ordered Sr0.5Ca1.5Si [Pmc21, #26] / PET-OMat-S+D3(BJ) (machine-learned potential) / formation energy -0.5 eV atom⁻¹
Au2V3 [I4/mmm, #139] / LDA (remark: doubtful: it includes the strain energy of another functional's geometry) / formation energy -0.1 eV atom⁻¹